DFT results

Q: What does r2SCAN+rVV10 give for a free-standing (101) film of 8 cation layers cut from polar orthorhombic (Pca21) HfO2 (polar axis c, 1×2 cell, with 1 × (O²⁻ added on the positive face and O²⁻ taken off on the negative face) per 73 Å² cell) (remark: not checked against measurements)?
A: The separation of cation layers 1 and 2 (layer 1 at the face with positive polarization charge) is 1.441 Å, the separation of cation layers 2 and 3 (layer 1 at the face with positive polarization charge) is 1.987 Å, the separation of cation layers 3 and 4 (layer 1 at the face with positive polarization charge) is 1.788 Å, the separation of cation layers 4 and 5 (layer 1 at the face with positive polarization charge) is 1.817 Å, the separation of cation layers 5 and 6 (layer 1 at the face with positive polarization charge) is 1.804 Å and the separation of cation layers 6 and 7 (layer 1 at the face with positive polarization charge) is 1.883 Å.

Q: What does r2SCAN+rVV10 give for charge-compensated Al/Ti co-doped polar orthorhombic HfO2 (Pca2_1) with Al on 6.25% and Ti on 3.12% of cation sites and vacancies on 1.56% of O sites (no applied stress, one SQS realization with cell contents Hf29Al2TiO63) (remark: not checked against measurements)?
A: The mean high-frequency relative permittivity is 4.68.